| formula | space group | case | theory | remark | result |
|---|---|---|---|---|---|
| ordered ZnInAsSe₀.₅S₀.₅ | Pm, monoclinic | shear strain of +2.25% between the [100] and [010] directions | HSE | - | theoretical minimum direct energy gap 0.942 eV; median optical transition energy 5.195 eV |
| ordered In₀.₅Al₀.₅S₀.₂₅Te₀.₇₅ | P3m1, trigonal | biaxial ε∥ = -1%, (0001) plane | DFT-LDA | - | theoretical minimum direct energy gap 0.542 eV |
| BaLaCuS₂Se | Cmcm, orthorhombic | biaxial ε∥ = +1.5%, (100) plane | BEEF-vdW | - | theoretical minimum direct energy gap 1.530 eV |
| C₂H₂N₂O | Pnma, orthorhombic | - | r²SCAN+D3(BJ) | doubtful: it relaxed to a cell whose proportions differ from the given one's by over 8% | theoretical minimum direct energy gap 4.287 eV |